DFT results

Within PBE, trigonal Ga3PAs2 (#156) is found to have a hole effective mass m_h* harmonically averaged over directions of 0.107 mₑ.
hexagonal HfSiC2 (#186) (+1.6% (0001) biaxial strain) was studied in PBEsol (remark: doubtful), where its static ε_r equals 18.9.
Within SevenNet-0 (machine-learned potential), CsCl-type GaCo (+2% (110) biaxial strain) is found to have a lowest optical phonon frequency at Γ (imaginary shown as negative) of 155.3 1/cm.
HfNiSi (F-43m) (-0.75% biaxial strain in the (001) plane) was studied in PBE (remark: doubtful), where its static ε_r equals 24.2.